At the PET-MAD (a learned potential) level, Pb migration along the Si⁰–Si²⁺–O path at a rough Si(001)/SiO2 interface (entry 8, Si–Si bond length 2.30 Å, Si–O–Si bond angle 132°) shows an E_f (relative to the atom in c-Si) of 2.02 eV and a hop reaction energy (EFS − EIS) of -0.391 eV.